Calculated properties

When tetragonal CaNi4As3 (space group P4/mmm) is calculated with DFT-r2SCAN, the elastic stiffness constant C11 is 199 GPa, the elastic stiffness constant C12 is 67.4 GPa, the elastic stiffness constant C13 is 80.6 GPa, the elastic stiffness constant C33 is 153 GPa, the elastic stiffness constant C44 is 49.4 GPa and the elastic stiffness constant C66 is 22.4 GPa. We ran DFT-r2SCAN on cubic Sc2PtAg (space group Fm-3m) and found that its elastic stiffness constant C11 is 162 GPa, its elastic stiffness constant C12 is 99.7 GPa and its elastic stiffness constant C44 is 45.7 GPa. We ran DFT-r2SCAN on tetragonal Li2Ca2Ta3O10 (space group I4/mmm) and found that its elastic stiffness constant C11 is 349 GPa, its elastic stiffness constant C12 is 97.6 GPa, its elastic stiffness constant C13 is 68.8 GPa, its elastic stiffness constant C33 is 133 GPa, its elastic stiffness constant C44 is 65.7 GPa and its elastic stiffness constant C66 is 69.0 GPa. We ran DFT-r2SCAN on trigonal Ca3Mg2Cu2P4 (space group P-3m1) and found that its elastic stiffness constant C11 is 160 GPa, its elastic stiffness constant C12 is 45.1 GPa, its elastic stiffness constant C13 is 32.8 GPa, its elastic stiffness constant C33 is 109 GPa, its elastic stiffness constant C44 is 47.5 GPa and its elastic stiffness constant C14 is 1.1 GPa. We ran DFT-r2SCAN on monoclinic K5ReO6 (space group C2/m) and found that its elastic stiffness constant C11 is 89.3 GPa, its elastic stiffness constant C12 is 31.7 GPa, its elastic stiffness constant C13 is 25.0 GPa, its elastic stiffness constant C22 is 82.8 GPa, its elastic stiffness constant C23 is 9.3 GPa and its elastic stiffness constant C33 is 96.5 GPa. When NaZnPO4 (space group P21/c) is calculated with DFT-r2SCAN, the elastic stiffness constant C46 is -0.3 GPa. When monoclinic La3Fe2O10 (space group C2/m) is calculated with r2SCAN+U, the elastic stiffness constant C11 is 178 GPa, the elastic stiffness constant C12 is 92.7 GPa, the elastic stiffness constant C13 is 103 GPa, the elastic stiffness constant C22 is 232 GPa, the elastic stiffness constant C23 is 99.7 GPa and the elastic stiffness constant C33 is 140 GPa. When monoclinic La4GeAsS2 (space group P2/m) is calculated with r2SCAN+rVV10, the elastic stiffness constant C11 is 122 GPa, the elastic stiffness constant C12 is 39.4 GPa, the elastic stiffness constant C13 is 51.8 GPa, the elastic stiffness constant C22 is 130 GPa, the elastic stiffness constant C23 is 54.8 GPa and the elastic stiffness constant C33 is 115 GPa. When rhombohedral LaHf2Ni9 (space group R-3m) is calculated with DFT-r2SCAN, the elastic stiffness constant C11 is 270 GPa, the elastic stiffness constant C12 is 129 GPa, the elastic stiffness constant C13 is 113 GPa, the elastic stiffness constant C33 is 293 GPa, the elastic stiffness constant C44 is 60.4 GPa and the elastic stiffness constant C14 is 10.7 GPa. When Cu4Si (space group I4/m) is calculated with DFT-r2SCAN, the elastic stiffness constant C11 is 236 GPa, the elastic stiffness constant C12 is 136 GPa, the elastic stiffness constant C13 is 135 GPa, the elastic stiffness constant C33 is 211 GPa, the elastic stiffness constant C44 is 83.5 GPa and the elastic stiffness constant C66 is 78.2 GPa. We ran r2SCAN+rVV10 on C4H14CuK2N6O8 (space group P21/c) and found that its elastic stiffness constant C11 is 25.5 GPa, its elastic stiffness constant C12 is 13.0 GPa, its elastic stiffness constant C13 is 17.6 GPa, its elastic stiffness constant C22 is 31.0 GPa, its elastic stiffness constant C23 is 20.3 GPa and its elastic stiffness constant C33 is 37.9 GPa. We ran DFT-r2SCAN on orthorhombic LaCoGe2 (space group Cmcm) and found that its elastic stiffness constant C11 is 149 GPa, its elastic stiffness constant C12 is 55.1 GPa, its elastic stiffness constant C13 is 54.7 GPa, its elastic stiffness constant C22 is 156 GPa, its elastic stiffness constant C23 is 75.2 GPa and its elastic stiffness constant C33 is 170 GPa. When rhombohedral CaLa2BiO6 (space group R3) is calculated with DFT-r2SCAN, the elastic stiffness constant C15 is 2.5 GPa. When orthorhombic Er2Cu2O5 (space group Pna21) is calculated with DFT-r2SCAN, the elastic stiffness constant C11 is 235 GPa, the elastic stiffness constant C12 is 80.5 GPa, the elastic stiffness constant C13 is 116 GPa, the elastic stiffness constant C22 is 210 GPa, the elastic stiffness constant C23 is 90.5 GPa and the elastic stiffness constant C33 is 233 GPa. When Er6CoBr10 (space group P-1) is calculated with r2SCAN+rVV10, the elastic stiffness constant C45 is 2.6 GPa, the elastic stiffness constant C46 is -1.4 GPa and the elastic stiffness constant C56 is -0.4 GPa. When triclinic CuGa2GeO6 (space group P1) is calculated with DFT-r2SCAN, the elastic stiffness constant C44 is 58.4 GPa, the elastic stiffness constant C55 is 68.4 GPa, the elastic stiffness constant C66 is 103 GPa, the elastic stiffness constant C14 is 2.2 GPa, the elastic stiffness constant C15 is -13.7 GPa and the elastic stiffness constant C16 is 26.4 GPa. We ran r2SCAN+U on rhombohedral BCAO (space group R-3) and found that its elastic stiffness constant C11 is 176 GPa, its elastic stiffness constant C12 is 71.7 GPa, its elastic stiffness constant C13 is 39.4 GPa, its elastic stiffness constant C33 is 57.9 GPa, its elastic stiffness constant C44 is 40.8 GPa and its elastic stiffness constant C14 is -6.7 GPa. We ran r2SCAN+rVV10 on triclinic C10H9ClN2O (space group P-1) and found that its elastic stiffness constant C45 is 0.7 GPa, its elastic stiffness constant C46 is 0.9 GPa and its elastic stiffness constant C56 is 2.9 GPa. We ran DFT-r2SCAN on Ca4MgAg5 (space group P4/mmm) and found that its elastic stiffness constant C11 is 61.9 GPa, its elastic stiffness constant C12 is 36.2 GPa, its elastic stiffness constant C13 is 34.0 GPa, its elastic stiffness constant C33 is 66.2 GPa, its elastic stiffness constant C44 is 19.7 GPa and its elastic stiffness constant C66 is 27.3 GPa. We ran r2SCAN+rVV10 on triclinic C5H16Cl2O9P2Zn (space group P-1) and found that its elastic stiffness constant C44 is 6.3 GPa, its elastic stiffness constant C55 is 7.8 GPa, its elastic stiffness constant C66 is 12.5 GPa, its elastic stiffness constant C14 is -2.2 GPa, its elastic stiffness constant C15 is -1.3 GPa and its elastic stiffness constant C16 is 2.4 GPa. When trigonal Pb3Zn3V2TeO14 (space group P321) is calculated with DFT-r2SCAN, the elastic stiffness constant C11 is 93.0 GPa, the elastic stiffness constant C12 is 38.5 GPa, the elastic stiffness constant C13 is 50.9 GPa, the elastic stiffness constant C33 is 125 GPa, the elastic stiffness constant C44 is 18.9 GPa and the elastic stiffness constant C14 is 3.2 GPa. When monoclinic Ta6O13 (space group C2/m) is calculated with DFT-r2SCAN, the elastic stiffness constant C44 is 54.8 GPa, the elastic stiffness constant C55 is 45.7 GPa, the elastic stiffness constant C66 is 12.5 GPa, the elastic stiffness constant C15 is 4.5 GPa, the elastic stiffness constant C25 is 5.4 GPa and the elastic stiffness constant C35 is 9.9 GPa. We ran DFT-r2SCAN on CaTa4O8 (space group Cm) and found that its elastic stiffness constant C11 is 343 GPa, its elastic stiffness constant C12 is 125 GPa, its elastic stiffness constant C13 is 129 GPa, its elastic stiffness constant C22 is 360 GPa, its elastic stiffness constant C23 is 121 GPa and its elastic stiffness constant C33 is 332 GPa. When monoclinic Cs2KCo(CN)6 (space group P21/c) is calculated with DFT-r2SCAN, the elastic stiffness constant C44 is 5.9 GPa, the elastic stiffness constant C55 is 4.3 GPa, the elastic stiffness constant C66 is 8.4 GPa, the elastic stiffness constant C15 is 0.0 GPa, the elastic stiffness constant C25 is -0.2 GPa and the elastic stiffness constant C35 is 1.6 GPa.